DFT results

Within ωB97M-V//r2SCAN+rVV10, HNMe2 adsorbed on fluorinated β-Ga2O3(010), with 2.9 terminal F and 8.7 bridging F per nm² (0.73 intact molecules per nm²) (remark: not checked against measurements; the surface is metastable, as it has a lower form) is found to have an E_slab+ads − E_slab − E_ads,free of -2.27 eV. the reaction Sc(CH3NC(CH3)NCH2)(Me-amd)2* → Sc(Me-amd)2* + CH3NC(CH3)NCH2* on Al/Sc-terminated Al3Sc(111) (Me-amd: N,N'-dimethylacetamidinate) was studied in rev-vdW-DF2 (remark: this method missed its lab check; the barrier may be too low, as DFT didn't follow the whole path), where its activation energy (Ea) relative to the adsorbed reactant state equals 0.52 eV.